## amorphous In-Ga-Zn oxide (In:Ga:Zn = 2:1:2), O atom (bonded to 2 In and 1 Zn; 2.98 Å from the defect) at an O vacancy holding one H (charge -1; as H on metal; the missing O was bonded to 3 In and 1 Zn; nearest metals In at 1.8 Å, In at 2.2 Å, Zn at 2.2 Å, In at 2.3 Å and Zn at 3.7 Å)
r2SCAN results
remark: such values missed their lab check; a learned potential made the glass; it may ionize in a larger cell; metals trap two of the electrons, and in HSE06 such forms are almost never as stable as charge +1
¹⁷O quadrupole coupling constant (C_Q): 4.08 MHz
electric field gradient asymmetry parameter: 0.15

## the reaction Co(iPr-amd)2(g) + 2 SiH4(g) → CoSi2(s) + 4 CH3CCH(g) + 2 CH3CN(g) + 10 H2(g) + N2(g), iPr-amd: N,N'-diisopropylacetamidinate
r2SCAN+rVV10//rev-vdW-DF2 results
remark: this method missed its lab check, putting depositions too far uphill
ΔEel for the reaction: 12.69 eV
Gibbs free energy change at 200 °C for gaseous reactants and products each at 1 bar: 1.05 eV
Gibbs free energy change at 300 °C for gaseous reactants and products each at 1 bar: -0.95 eV
Gibbs free energy change at 400 °C for gaseous reactants and products each at 1 bar: -2.97 eV

## heavily Sb-doped diamond (Fd-3m, doping concentration 1.4 × 10²¹ cm⁻³, 0.781% of C lattice sites), periodically repeated neutral dopants, lattice constants fixed at the undoped r2SCAN values, no SOC
TASK on r2SCAN geometries results
remark: the same calculation in HSE06 missed its lab check
Fermi energy measured from the top of the valence band: 4.405 eV
electron optical effective mass: 0.391 m0
ħω_p: 2.21 eV

## otherwise clean InN(10-10), reaction C2H5* → H* + C2H4(g) (β-hydride elimination; the group's β H atom goes to a surface N atom that is three or more bonds from its site) at two bonded surface atoms (In-C2H5 and N-H), 1.61 nm² cell
HSE06-D3(BJ)//r2SCAN+rVV10 results
remark: not checked against measurements; its electronic state is in doubt
reaction energy ΔE before by-product desorption, products adsorbed: 0.22 eV
energy of desorption of the gaseous product: 0.55 eV

## adsorbate-free Al (111) facet, C atom (in C12H10Co2O6; bonded to C, O and Co, and to Al of the surface; one of 2 alike) of reacted dicobalt hexacarbonyl tert-butylacetylene (rearranged), areal coverage of 0.91 per square nanometer
PBEsol ΔSCF on r2SCAN+rVV10 geometries results
remark: not checked against measurements; other products may be lower
core-level C 1s binding-energy shift (relative to C bonded to O and Co in gaseous CCTBA, a mean over 6 such atoms, after adding the adsorbate-free surface's work function): -3.99 eV

## amorphous oxide with a metal composition of In:Ga:Zn = 1:2:1, In atom (with a share of the trapped electrons; neighbours O at 2.11, 2.25, 2.40 and 2.42 Å; nearest metal Ga at 2.63 Å; 1.39 Å from the defect) at an O vacancy with one H 3.9 Å away (charge -1; as H on metal; the missing O was bonded to 1 In and 2 Ga; the metals nearest to the vacant site are In at 1.4 Å, Ga at 1.7 Å, Zn at 2.2 Å, Ga at 2.8 Å and Zn at 3.6 Å)
HSE06 ΔSCF on r2SCAN geometries results
remark: not checked against measurements; a learned potential made the glass; metals trap two of the electrons, and in HSE06 such forms are almost never as stable as charge +1; without the cell's charged background, about 0.2 eV higher per unit of positive charge
indium 3d core-level binding energy minus its mean value in the film without defects: 0.14 eV

## hydroxylated α-Al2O3(0001) with a bridging OH density of 15.3 nm⁻², band of the O-H stretch of hydrogen-bonded OH bonded to two Al (mixed with the O-H stretch of weakly hydrogen-bonded OH bonded to two Al; one mode per cell) at the reacting site after the step O-H* + SiH2Cl2 → O-SiH2Cl* + HCl, cell area 1.4 nm²
r2SCAN+rVV10 results
remark: the product may have lower forms
average interatomic distance in the bonds that stretch: 0.959 Å
Cartesian spring constant between the bonded atoms along the internuclear axis: 49.2 eV/Å²
relative contribution of the named vibration to the band: 52 %
hydrogen-bond length from H to H: 1.72 Å

## hydroxylated monoclinic HfO2(-111), with 2.3 terminal OH, 2.3 bridging OH and 2.3 H2O per nm², Cl atom (bonded to Hf of the surface; accepting an H bond from O; Cl-surface Hf 2.56 Å) of reacted Si2Cl6 (split into Cl4Si2 (on O) and 2 × Cl (on Hf)), coverage 0.76 per nm²
r2SCAN ΔSCF on r2SCAN+rVV10 geometries results
remark: its lab check passed, but had no case like this; other products may be lower
EB(Cl 2p3/2) (adsorbate-free surface E_vac = 0, calibrated to one experimental line): 202.64 eV

## ZB indium phosphide, antisite P on the In sublattice, charge +1, spin 1/2, about C3v symmetry, nucleus: P with 4 P at 2.28 to 2.61 Å, part of the defect, 2.61 Å from the atom with the most spin
DD-PBE0 on HSE06 geometries results
remark: its structure isn't quite that of the measured centre; the isotropic part lacks core polarization
isotropic component of the phosphorus-31 hyperfine tensor: 2282 MHz
³¹P anisotropic hyperfine coupling constant b (A∥ = a + 2b): 21.5 MHz

## MgAl2O4 spinel (space group Fd-3m), K on Mg's site
HSE06 results
remark: not checked against measurements
ZPL position for electron capture by a center of charge 0: 5.73 eV
relaxation energy for electron capture in charge state 0: 1.38 eV
average phonon energy for electron capture in charge state 0: 80 meV
lower bound on the electron–phonon coupling strength (Huang–Rhys S) for electron capture at defect charge 0: 17.2
classical barrier for electron capture by multiphonon emission at a center of charge 0: 3.42 eV
photoluminescence peak energy for radiative recombination of a conduction-band electron with the defect in charge state 0: 4.35 eV

## half-monolayer (2×1) phase of O in triply coordinated sites on Mo(110), N atom (bonded to 2 C and Hf; one of 2 alike) of intact adsorbed Hf(NEtMe)4, areal coverage of 0.55 per square nanometer
r2SCAN+rVV10 results
remark: at best metastable, as a reacted form is lower
shortest N–C bond length: 1.45 Å
longest N-C bond distance: 1.47 Å
N-Hf bond distance: 2.08 Å
vertical distance above the highest heavy atom of the adsorbate-free surface: 2.8 Å

## Sb-substituted InGaZnO4 (R3m, 11.1% of the Zn sublattice, 1.4×10²¹ cm⁻³), non-SOC calculation, crystal with distinct Ga and Zn layers, ordered array of charge-neutral dopants, local symmetry Cs, undoped lattice constants from r2SCAN
LAK on r2SCAN geometries results
remark: not checked against measurements; another form is close in energy, and other methods may prefer it
M_rms·V_cell for dopant scattering of electrons (q = 0.73 Å⁻¹, states 1.51 eV from Ec): 150 eV Å³

## a single Sn adatom at an A step (with a square microfacet) of Rh(111)
transition-state theory on RPBE with PBEsol's prefactor results
remark: the same calculation in r2SCAN+rVV10 missed its lab check on barriers
hopping rate per path along the step edge, at its foot, at 25 °C: 450000 s⁻¹
hopping rate per path along the step edge, at its foot, at 100 °C: 1e+07 s⁻¹
hopping rate per path along the step edge, at its foot, at 250 °C: 3.8e+08 s⁻¹
hopping rate per path along the step edge, at its foot, at 400 °C: 2.8e+09 s⁻¹

## otherwise H-covered Ge(001)-2×1, reaction SiCl3* + H* → SiCl2* + HCl(g) (elimination from an adsorbed fragment; the group's Cl leaves with the other site's H, and its Si atom bonds to that site) at the two atoms of one dimer (Ge-SiCl3 and Ge-H), 2.56 nm² cell
ωB97M-V//r2SCAN+rVV10 results
remark: not checked against measurements
reaction energy to the separated products: 2.36 eV
reaction energy ΔE before by-product desorption, products adsorbed: 2.09 eV
energy of desorption of the gaseous product: 0.27 eV

## AgLaP2S6 monolayer, CuInP2S6 structure type, downward-pointing dipole, relaxed from a polar starting structure
r2SCAN+rVV10 results
remark: this method missed its lab check; another form is lower than the polar one
mobile-cation height above the midplane: 0.886 Å

## hexagonal GaP (gallium phosphide) (space group P63mc), wurtzite phase, under uniaxial tensile stress in the [0001] direction
RPBE results
remark: the same calculation in r2SCAN missed its lab check
ideal tensile strength (first maximum of the true stress): 12.5 GPa

## pristine GaN(10-10), band of the Ga-N stretch of N bonded to three Ga and Hf (mixed with the antisymmetric Hf-N stretch of N bonded to three Ga and Hf; symmetric Ga-N stretch of N bonded to three Ga and Hf; the lower in wavenumber of 2 such; one mode per cell) at the reacting site after the step HfCl4 → HfCl3* + Cl*, cell area 1.0 nm²
rev-vdW-DF2 results
remark: the product may have lower forms
average interatomic distance in the bonds that stretch: 2.015 Å

## a-Si3N4 with NH2 and NH surface densities of 4.3 and 4.3 nm⁻², band of the antisymmetric C-H stretch of CH3 bonded to N (the 2nd highest in wavenumber of 3 such; 4 modes per cell) at the reacting site after the step N-H* + Hf(NMe2)4 → N-Hf(NMe2)3* + HNMe2, cell area 1.2 nm²
PBEsol results
remark: not checked against measurements; one small patch, and a learned potential made the glass; the product may have lower forms
per-cell infrared absorption intensity for light polarized normal to the surface: 11 km/mol

## Al2SiO5 glass, one Ne atom, at one cell's bottleneck, in a ring of 4 Al, 2 Si and 6 O atoms, centred 1.86 Å from the nearest atom of the undisturbed glass, closest contact Ne to O 2.25 Å
r2SCAN+rVV10 results
remark: a learned potential made the glass
site-to-site jump distance across the barrier: 6.0 Å
largest net host-atom displacement for the hop across the barrier: 0.5 Å
single-jump Ea from the less stable side (coarser settings): 0.21 eV
ETS − E(deeper site) for that single hop at coarser settings: 1.21 eV

## gallium zinc oxide (amorphous, 2 Ga per 1 Zn), O atom (neighbours Ga at 1.76 Å (which has 4 O), Ga at 1.77 Å (4 O); 3.58 Å from the defect) at an O vacancy (charge +2; the missing O was bonded to 3 Ga and 1 Zn; nearest metals Ga at 2.4 Å, Ga at 2.4 Å, Ga at 2.5 Å, Zn at 2.7 Å and Zn at 3.0 Å)
r2SCAN results
remark: not checked against measurements; a learned potential made the glass; includes a lasting rearrangement of the glass; without the cell's charged background, about 0.2 eV higher per unit of positive charge; with the core hole its sign may differ
initial-state oxygen 1s core-electron binding energy minus its mean value in the film without defects: -0.71 eV
initial-state O 1s core-level binding energy shift relative to the same atom in the defect-free structure: -0.92 eV

## Ir(111) (clean surface), ordered monolayer of the alkyne C10H18 (R-C≡CH → RCC* + ½ H2, R = octyl)
optB88-vdW on rev-vdW-DF2 geometries results
remark: this kind of calculation missed its lab check
grafting density giving the lowest per-molecule energy (of 3.93, 4.49 and 5.24): 3.93 molecules/nm²

## amorphous Ga-Zn oxide (Ga:Zn = 1:1), Zn atom (bonded to 5 O; 2.65 Å from the defect) at an O vacancy with one H 2.2 Å away (charge -1; as H on metal; the missing O was bonded to 1 Ga and 3 Zn; the metals nearest to the vacant site are Ga at 1.5 Å, Zn at 1.7 Å, Zn at 1.8 Å, Zn at 2.0 Å and Ga at 3.3 Å)
HSE06 on r2SCAN geometries results
remark: such values missed their lab check; a learned potential made the glass; metals trap two of the electrons
⁶⁷Zn quadrupolar coupling constant C_Q: 15.2 MHz

## an extra K atom in amorphous Ru37Ta37N26, relaxed from the largest voids, mean over sites
r2SCAN results
remark: a learned potential made the glass
net atomic charge of K at its resting site from Bader analysis: 0.65 e
volume enclosed by the zero-flux surfaces around K at its equilibrium site: 14.0 Å3
magnetic moment of K at rest: 0 μB
distance from K to its nearest neighbor at rest: 2.47 Å

## indium gallium oxide (amorphous, 1 In per 2 Ga), Ga atom (bonded to 5 O; 3.15 Å from the defect) at interstitial H (charge -1; as H on metal; nearest metals Ga at 1.7 Å, In at 1.9 Å, Ga at 3.1 Å, Ga at 3.2 Å and In at 3.2 Å)
r2SCAN results
remark: not checked against measurements; a learned potential made the glass; usually not the lowest form at this charge; includes a lasting rearrangement of the glass; without the cell's charged background, about 0.2 eV higher per unit of positive charge; with the core hole its sign may differ
initial-state gallium 1s core-electron binding energy minus its mean value in the film without defects: -0.25 eV
initial-state Ga 1s core-level binding energy shift relative to the same atom in the defect-free structure: -0.05 eV